{"formula": "Na₆ZnAlSn", "sg": "C2/m", "case": "periodic 2/2 multilayer", "xc": "SevenNet-l3i5 (machine-learned potential)", "incompressibility [GPa]": 17}
{"formula": "TiNbCu₂Al₄", "sg": "P-4m2", "xc": "PET-OMAD-S (machine-learned potential)", "incompressibility [GPa]": 128}
{"formula": "TiSnO4", "sg": "Cmmm", "case": "1 + 1 superlattice", "xc": "PET-OMat-S (machine-learned potential)", "incompressibility [GPa]": 187}
{"formula": "ordered Sr₀.₅Ca₀.₅H₂", "sg": "P4/nmm", "case": "periodic 2/2 multilayer", "xc": "PBE+D3(BJ)", "incompressibility [GPa]": 41}
{"formula": "ZnFeCo₂", "sg": "P4/mmm", "xc": "SevenNet-0 (machine-learned potential)", "incompressibility [GPa]": 143}
{"formula": "In2Ga2P2SbAs", "sg": "Pmm2", "case": "1 + 1 superlattice", "xc": "GGA-PBE", "incompressibility [GPa]": 55}
{"formula": "CaH₂", "sg": "Fm-3m", "xc": "PET-OMat-S+D3(BJ) (machine-learned potential)", "incompressibility [GPa]": 51}
{"formula": "Ga4SbPAs2", "sg": "Pc", "case": "2 + 2 superlattice", "xc": "PET-OMat-S (machine-learned potential)", "incompressibility [GPa]": 57}
{"formula": "MgZnSn₂Se₄", "sg": "Pm", "case": "periodic 1/1 multilayer", "xc": "SevenNet-l3i5 (machine-learned potential)", "incompressibility [GPa]": 22}
{"formula": "Y2MnNiCo2", "sg": "Pmna", "case": "2 + 2 superlattice", "xc": "MACE-MPA-0 (machine-learned potential)", "incompressibility [GPa]": 101}
{"formula": "Fe₂Pt₄CuNi", "sg": "Pmma", "case": "periodic 2/2 multilayer", "xc": "MACE-MPA-0 (machine-learned potential)", "incompressibility [GPa]": 215}
{"formula": "Ti₆AlInC₂", "sg": "P4/mmm", "case": "periodic 1/1 multilayer", "xc": "PET-OMAD-S (machine-learned potential)", "incompressibility [GPa]": 147}
{"formula": "NbSiC₂", "sg": "P6₃mc", "xc": "PET-OMAD-S (machine-learned potential)", "incompressibility [GPa]": 194}
{"formula": "ordered InP₀.₅As₀.₅", "sg": "P-4m2", "xc": "BLYP", "incompressibility [GPa]": 44}
{"formula": "SnGeS₂Se₂", "sg": "P3m1", "case": "periodic 1/1 multilayer", "xc": "DFT-LDA", "incompressibility [GPa]": 50}
{"formula": "CeYCu₄Si₂Ge₂", "sg": "P4mm", "case": "periodic 1/1 multilayer", "xc": "SevenNet-l3i5 (machine-learned potential)", "incompressibility [GPa]": 107}
{"formula": "AlInGa2N2As2", "sg": "Pm", "case": "1 + 1 superlattice", "xc": "MACE-MPA-0 (machine-learned potential)", "incompressibility [GPa]": 76}
{"formula": "Fe2CoAu", "sg": "Pmmm", "xc": "PET-OMat-S (machine-learned potential)", "incompressibility [GPa]": 119}
{"formula": "ordered ZnTe₀.₅Se₀.₅", "sg": "P3m1", "xc": "PET-MAD-S 1.6 (machine-learned potential)", "incompressibility [GPa]": 53}
{"formula": "Mo₆IrPt", "sg": "P-4m2", "case": "periodic 2/2 multilayer", "xc": "PET-MAD-S 1.6 (machine-learned potential)", "incompressibility [GPa]": 214}
{"formula": "CrFe", "sg": "Pm-3m", "case": "periodic 1/1 multilayer", "xc": "MEAM (force field)", "incompressibility [GPa]": 182}
{"formula": "BaAuBi", "sg": "P6₃/mmc", "xc": "PET-OMAD-S (machine-learned potential)", "incompressibility [GPa]": 41}
{"formula": "Cd₃ZnTeSSe₂", "sg": "Pm", "case": "periodic 1/1 multilayer", "xc": "Stillinger-Weber (force field)", "incompressibility [GPa]": 57}
{"formula": "TiZrSi", "sg": "Cmcm", "xc": "PET-OMAD-S (machine-learned potential)", "incompressibility [GPa]": 120}
{"formula": "Ba₂Ag₂BiAs", "sg": "P-6m2", "case": "periodic 1/1 multilayer", "xc": "PET-MAD-S 1.6 (machine-learned potential)", "incompressibility [GPa]": 41}
{"formula": "zinc-blende Si₀.₅Ge₀.₅", "sg": "F-43m", "case": "periodic 1/1 multilayer", "xc": "LAK", "incompressibility [GPa]": 81}
{"formula": "Li₂Ag₄SnGe", "sg": "P4/mmm", "case": "periodic 1/1 multilayer", "xc": "PET-OMat-S (machine-learned potential)", "incompressibility [GPa]": 63}
{"formula": "TaWMo₄", "sg": "Cmmm", "case": "periodic 1/1 multilayer", "xc": "PET-MAD-S 1.6 (machine-learned potential)", "incompressibility [GPa]": 185}
{"formula": "ordered LaBr₁.₅Cl₁.₅", "sg": "P-3", "case": "periodic 2/2 multilayer", "xc": "MACE-MPA-0 (machine-learned potential)", "incompressibility [GPa]": 28}
{"formula": "zinc-blende GaSb", "xc": "GGA-PBEsol", "incompressibility [GPa]": 51, "observed": "bulk modulus = 56 GPa (zincblende)"}
{"formula": "zinc-blende AlP", "sg": "F-43m", "xc": "GGA-PBEsol", "incompressibility [GPa]": 87, "observed": "bulk modulus = 95 GPa"}
{"formula": "In2MnAlO6", "sg": "P-6m2", "case": "1 + 1 superlattice", "xc": "MACE-MPA-0 (machine-learned potential)", "incompressibility [GPa]": 170}